Simulation summary

compound	space group	case	method	remark	defect formation energy [eV]
Li2In2SiS6	Cc	neutral In vacancy (site 2 of 2), 44-atom cell, from the pure elements	r2SCAN+D4	doubtful: it includes the strain energy of another functional's geometry	4.8
Al₆Cu₂Ni₃Co	Amm2, #38	Cu(Ni)[0] center (site 1 of 3), relative to the pure elements, supercell of 24 atoms	DFT (LDA)	doubtful: it includes the strain energy of another functional's geometry	0.7
NbTa₃O₁₀	P1, #1	Vac(Ta)[0] center (site 1 of 3), relative to the pure elements, supercell of 28 atoms	DFT-HSE06	-	14.0
Al₆Cu₂CoRu	P3m1, #156	Vac(Cu)[0] center (next to 8 Al and 3 Co), relative to the pure elements, supercell of 30 atoms	DFT-PBEsol	-	1.4
Pt9ZnIn2	P4/mmm	neutral Pt-on-In antisite, 24-atom cell, from the pure elements	DFT-r2SCAN	-	2.0
Hf2PdH2	I4/mmm	neutral Pd vacancy, 25-atom cell, from the pure elements	DFT-r2SCAN	-	2.5
Ti5Pt3Ni2Ge5	C2	neutral Ti vacancy (site 3 of 3), 30-atom cell, from the pure elements	DFT-r2SCAN	-	4.3
Ga₂PAs	P2₁/m, #11	Vac(Ga)[0] center (next to 1 As, 1 Ga and 2 P), relative to the pure elements, supercell of 32 atoms	DFT-PBEsol	doubtful	2.5
Al₂TaTi	P4/mmm, #123	Vac(Al)[0] center, relative to the pure elements, supercell of 32 atoms	r2SCAN+D3(BJ)	-	3.3
VMo₃S₅Se₃	Pm, #6	neutral antisite vanadium on the selenium sublattice (site 2 of 3), relative to the pure elements, supercell of 24 atoms	MACE-MPA-0 (machine-learned potential)	doubtful: it includes the strain energy of another functional's geometry	2.8
Ga₆P₂AsSb₃	P3m1, #156	Vac(Ga)[0] center (next to 3 As and 1 Sb), relative to the pure elements, supercell of 36 atoms	DFT-r2SCAN	-	2.9
Au₂VNb₂	I4/mmm, #139	Nb(V)[0] center, relative to the pure elements, supercell of 25 atoms	DFT-PBEsol	-	-0.2
Al₈Fe₄Eu	I4/mmm, #139	Vac(Fe)[0] center, relative to the pure elements, supercell of 26 atoms	DFT-r2SCAN	doubtful	1.8
Ga₂PdPt₃Y₂	P3m1, #156	Y(Pt)[0] center (next to 3 Ga, 1 Pd, 3 Pt and 4 Y), relative to the pure elements, supercell of 32 atoms	SCAN+rVV10	doubtful: it includes the strain energy of another functional's geometry	1.8
Tl2TcCl6	Fm-3m	neutral Tc-on-Tl antisite, 36-atom cell, from the pure elements	WC	doubtful: it includes the strain energy of another functional's geometry	6.9
ZnSrC₂N₄	P2₁/m, #11	Vac(Zn)[0] center, relative to the pure elements, supercell of 32 atoms	DFT-HSE06	doubtful: it includes the strain energy of another functional's geometry	5.3
ZnIn2GeO6	C2/m	neutral Ge-on-In antisite, 40-atom cell, from the pure elements	DFT-PBEsol	-	1.1
Pt5GaP	P4/mmm	neutral Ga-on-Pt antisite (11-fold site), 28-atom cell, from the pure elements	PET-OMAD-S (machine-learned potential)	-	0.3
Y₅BSe₄	I4/m, #87	Se(B)[0] center, relative to the pure elements, supercell of 40 atoms	DFT-HSE06	doubtful: it includes the strain energy of another functional's geometry	-2.7
HfCu₂SSe₂	P1̄, #2	Vac(Se)[0] center (4-fold site), relative to the pure elements, supercell of 24 atoms	r2SCAN+SOC	doubtful: it includes the strain energy of another functional's geometry	3.2
RuV₂Ta	F4̄3m, #216	Va(V)[0] center (next to 4 Ta and 4 V), relative to the pure elements, supercell of 32 atoms	MACE-MPA-0 (machine-learned potential)	-	1.8
Sn₄IrPd₃La₂	P4̄m2, #115	Vac(Sn)[0] center (site 1 of 3), relative to the pure elements, supercell of 30 atoms	DFT-PBEsol	doubtful: the cell's symmetry or starting geometry may have kept it from a lower structure	2.4
Y₄As₃Sb	Cmmm, #65	Vac(Y)[0] center (next to 5 As and 1 Sb), relative to the pure elements, supercell of 32 atoms	optB88-vdW	doubtful: it includes the strain energy of another functional's geometry	5.8
AlPtLaO₆	P312, #149	Alᵢ[0] center, relative to the pure elements, supercell of 27 atoms	BEEF-vdW	doubtful: it includes the strain energy of another functional's geometry	-7.5